Q: What does HSE06 give for ordered CaIrGa0.5Al0.5 (C2/c) (remark: doubtful: it includes the strain energy of another functional's geometry)?
A: The E_form is -0.65 eV per atom.

Q: What does PBEsol give for the (1 0 0) surface of ordered Mg0.4Hg0.2Zn0.4Te (Imm2) (6.7 Å slab)?
A: The surface energy is 0.32 J/m².

Task: estimate the PBEsol result for Mo substituting for Cr in Cr2Hf2C3 (P-1) (1 in 10).
Answer: cell parameter a 3.085 Å, lattice parameter b 5.202 Å, lattice parameter c 5.559 Å, mean dopant-site bond length (CN = 4) 2.055 Å and ΔV_atom/V_atom 1.243 %

Q: What does PET-MAD-S 1.6 (machine-learned potential) give for ordered Zr0.5Ti0.5NH (P4mm)?
A: The mixing energy relative to ZrNH and TiNH in the P4/nmm structure is 31.38 meV per atom.